| Crystal | Symmetry | System | experiment | Theory | Remark | Result |
|---|---|---|---|---|---|---|
| trigonal ordered GaSe0.75S0.25 | P3m1 | Ge substituting for Ga (site 1 of 4), 1 in 16 | - | optB86b-vdW | doubtful: the moment doesn't fit the electron count, so bands are partly filled on this k-mesh | net spin moment of the cell 0.637 μB; largest spin moment on one atom 0.096 μB |
| orthorhombic Ta3W3B2P2 | Amm2 | - | - | PET-OMAD-S (machine-learned potential) | - | bulk modulus 261 GPa |
| Ga2BP3 | Cc | - | - | optB88-vdW | - | theoretical band gap 1.1 eV |
| orthorhombic Zn4CdSTe4(100) slab | Imm2 | 8.7 Å film | - | PET-MAD-S 1.6 (machine-learned potential) | - | surface energy 0.3 J/m² |
| GeS | - | sheet | - | DFT-PBE | - | electron affinity 3.3 eV |
| monoclinic Cu4Ni(100) slab | C2/m | 3.6 Å film | - | EAM (force field) | - | surface energy 2.4 J/m² |
| trigonal MoSeTe | P-3m1 | sheet, 3 layers | - | PBE+D3(BJ) | doubtful | ionization energy 4.1 eV |
| orthorhombic Nb2CN(010) slab | Pmmn | 6.6 Å film | - | DFT-PBE | doubtful | density of states within about 0.2 eV of the Fermi level 0.472 states/eV per atom |
| orthorhombic ordered NiGe0.5Si0.5(100) slab | Pmn21 | 5.1 Å film | - | RPBE | - | work function 4.4 eV |
| monoclinic Al4GeO8(001) slab | C2/m | 7.6 Å film | - | DFT-r2SCAN | - | ionization energy 6.9 eV |
| chalcopyrite CuInSe2 | I-42d | (110) surface, 6.2 Å film | CuInSe2 (I-42d): electron affinity = 4.58 eV | PBE+D3(BJ) | - | electron affinity 4.2 eV |
| NbSe2 | - | neutral Nb vacancy in a sheet, 36-atom cell, Se-rich | - | PET-OMat-S (machine-learned potential) | - | formation energy 1.1 eV |
| InTaS2Se2 | P21/c | As substituting for S, 12.5% As | - | DFT-r2SCAN | doubtful: the average over energy may be far from the value at the Fermi level itself, and can even change the other way | density of states within about 0.4 eV of the Fermi level 0.245 states/eV per atom |
| monoclinic NbS2Cl2 | C2/m | neutral Li interstitial, 30-atom cell | - | PBE+D3(BJ) | doubtful | net spin moment of the cell 0.332 μB; largest spin moment on one atom 0.023 μB |
| monoclinic Ni5Pd(001) slab | P2/m | 12.2 Å film | - | DFT-PBEsol | - | theoretical band gap 0.0 eV |
| Ge2BiSbTe5 | Cm | - | - | PET-OMat-S (machine-learned potential) | - | lowest optical phonon at the zone centre (negative if imaginary) -68.72 cm⁻¹ |
| Janus PtSSe | - | sheet, 1 layer | - | DFT (LDA) | doubtful | ionization energy 6.5 eV |
| orthorhombic TiSiO4 | Cmmm | Ta substituting for Ti, 1 in 4 | - | DFT-PBE | doubtful: it includes the strain energy of another functional's geometry | substitution energy 0.9 eV |
| TaVMo2O11 | R3m | - | - | PBE+D3(BJ) | - | lattice constant a 5.554 Å; lattice constant c 25.04 Å; density 4.467 g/cm³; mean distance to the nearest neighbour 1.781 Å; mean distance from Mo to its 4 nearest neighbours 1.772 Å |
| monoclinic ReMoS4 | Cm | sheet, 1 layer | - | PBE+D3(BJ) | - | cleavage energy 0.6 J/m² |
| rutile IrO2(100) slab | - | 6.8 Å film | - | DFT-PBE | - | mean distance to the nearest neighbour 1.970 Å; distance between the film's outermost nuclei 6.590 Å; shortest distance between two atoms 1.966 Å |
| trigonal ordered Hg0.5Zn0.5Te(11-20) slab | P3m1 | 6.8 Å film | - | DFT-PBEsol | doubtful: it includes the strain energy of another functional's geometry | surface energy 0.2 J/m² |
| PdNiGeSi | Pmn21 | (100) surface, 3.4 Å film | - | DFT-r2SCAN | - | work function 4.8 eV |
| rhombohedral ordered CeP0.5As0.5(11-20) slab | R-3m | 4.1 Å film | - | DFT-PBEsol | - | density of states within about 0.2 eV of the Fermi level 3.466 states/eV per atom; spin polarisation near the Fermi level 92.84 %; largest spin moment on one atom 0.850 μB |